Calculated properties

According to DD-r²SCANH with spin-orbit coupling, RhSiSe (Pbca) has an excess of the least direct gap over the band gap by DD-r2SCANH of 0.06 eV.
At the r2SCAN level, AlSiCN (P3m1) (temperature: 300) shows a lattice thermal conductivity in its best direction at 300 K by the Boltzmann equation in r2SCAN of 333.84 W/(m K), a mean lattice thermal conductivity with one isotope of each element at 300 K by the Boltzmann equation in r2SCAN of 308.54 W/(m K), a share of the heat-carrying phonons' scattering that is by four-phonon collisions at 300 K by the Boltzmann equation in r2SCAN of 2.0 %, a free path beyond which half of the heat is carried at 300 K by the Boltzmann equation in r2SCAN of 449.6 nm, a lattice thermal conductivity along a at 300 K by the Boltzmann equation in r2SCAN of 333.84 W/(m K) and a lattice thermal conductivity along b at 300 K by the Boltzmann equation in r2SCAN of 333.84 W/(m K).
According to r²SCAN+rVV10, In2TeSe2 (I41md) has a formation energy of -0.58 eV per atom.
According to HSE06, LiLa2O6As (P2/c) has a computed band gap of 5.54 eV.
At the HSE06 level, GeSb12O20 (I23) shows a formation energy of -1.24 eV per atom.
At the r2SCAN level, Sn2Rb2Te3 (I2_13) shows a computed band gap of 1.08 eV.
According to r2SCAN, NiNb4Zr4 (C2/m) has a spread of the superconducting gap over the Fermi surface in r2SCAN, with any correction for spin-orbit coupling of 26 %, a London penetration depth without defects in r2SCAN, with any correction for spin-orbit coupling of 94 nm, a coherence length without defects of 9 nm, a product of λ and the phonons' mean square energy in r2SCAN, with any correction for spin-orbit coupling of 294 meV² and a logarithmic mean energy of the phonons that couple in r2SCAN, with any correction for spin-orbit coupling of 12.4 meV.
At the HSE06 level, TaNS (R-3m) shows a computed band gap of 1.56 eV.
According to r2SCAN, Sc2LaO4 (Cmcm) has a shear modulus of 88 GPa and a Young's modulus of 225 GPa.
At the HSE06 level, CdK2SiTe2Se2 (Fmm2) shows a computed least direct gap of 2.45 eV, a computed band gap with spin-orbit coupling of 2.33 eV, a density of 4.19 g/cm³ and an energy above competing phases of 37 meV/atom.
At the r²SCAN+rVV10 level, the (011) surface plane of Sn2CdHgCs4 (P-1) (remark: perhaps lowered by a distortion) shows a surface energy of 0.23 J/m².
In experiments on Tm (phase not stated), the saturation moment per atom is 7.14 μB (ferromagnetic moment at about 0 K). At the r2SCAN level, face-centered cubic Tm (remark: 4f moments left out) shows a magnetic moment of 0.00 μB per atom.
At the r2SCAN level, Ga (Cmce) (spin-orbit: if heavy) shows a resistivity at 300 K of a square wire 8 nm wide in r2SCAN, with any correction for spin-orbit coupling of 15.6 μΩ cm.
At the r2SCAN level, BeBaSi (P6_3/mmc) shows a density of 3.96 g/cm³, an energy above competing phases of 129 meV/atom, a cohesive energy of 3.73 eV/atom and a states at Fermi level of 0.33 per eV per atom.
At the r2SCAN level, the (107) surface plane of In2Cd2Pd5 (I4/mmm) shows a work function of 4.41 eV.
At the HSE06 level, Ga2MgN2 (R-3m) (temperature: 300) shows a lattice thermal conductivity in its best direction at 300 K by the Boltzmann equation in HSE06 of 23.01 W/(m K), a mean lattice thermal conductivity with one isotope of each element at 300 K by the Boltzmann equation in HSE06 of 23.82 W/(m K), a share of the heat-carrying phonons' scattering that is by four-phonon collisions at 300 K by the Boltzmann equation in HSE06 of 3.7 %, a free path beyond which half of the heat is carried at 300 K by the Boltzmann equation in HSE06 of 47.6 nm, a lattice thermal conductivity along a at 300 K by the Boltzmann equation in HSE06 of 23.01 W/(m K) and a lattice thermal conductivity along b at 300 K by the Boltzmann equation in HSE06 of 23.01 W/(m K).